Nb7Ru (I4/mmm); GGA-PBEsol (remark: without LO-TO splitting); top optical phonon: 248 cm-1
YLuBi2 (P4/mmm), fixed YUBi2 cell; HSE (remark: without LO-TO splitting); top optical phonon: 129 cm-1
Ga4Al3P3Sb4 (R3m); SevenNet-0 (machine-learned potential) (remark: without LO-TO splitting); top optical phonon: 406 cm-1
NbIrCoCu (F-43m); MACE-MPA-0 (machine-learned potential) (remark: without LO-TO splitting); top optical phonon: 193 cm-1
La4N2O3 (C2/m); SevenNet-l3i5 (machine-learned potential) (remark: without LO-TO splitting); top optical phonon: 543 cm-1
MoRu4Al3 (P4/mmm); GGA-PBEsol (remark: without LO-TO splitting); top optical phonon: 374 cm-1
C7H4F2Se (P2_1/m), at a pressure of 1 GPa; HSE06+D3 (remark: without LO-TO splitting); top optical phonon: 3227 cm-1
MnCoAl4O8 (F-43m); PET-OMat-S (machine-learned potential) (remark: not the ground state; without LO-TO splitting); top optical phonon: 756 cm-1
Nb2MoIr (P4/mmm); PET-MAD-S 1.6 (machine-learned potential) (remark: without LO-TO splitting); top optical phonon: 234 cm-1
Ti4GaC2O (P-6m2); HSE (remark: without LO-TO splitting); top optical phonon: 698 cm-1
La2S2HF (P-6m2); GGA-PBEsol (remark: without LO-TO splitting); top optical phonon: 1013 cm-1
alpha-Mg2V2O7 (P21/c), -2% uniaxial strain along [010]; PET-OMAD-S (machine-learned potential) (remark: without LO-TO splitting); top optical phonon: 989 cm-1
Cs2CdClI3 (Immm); GGA-PBEsol (remark: without LO-TO splitting); top optical phonon: 175 cm-1
In2Al4As3Bi3 (P3m1); PET-OMAD-S+D3(BJ) (machine-learned potential) (remark: without LO-TO splitting); top optical phonon: 358 cm-1
Mg2CoZn3 (R-3m); MACE-MPA-0 (machine-learned potential) (remark: without LO-TO splitting); top optical phonon: 288 cm-1
LiRhS2 (R-3m); PET-OMat-S (machine-learned potential) (remark: without LO-TO splitting); top optical phonon: 322 cm-1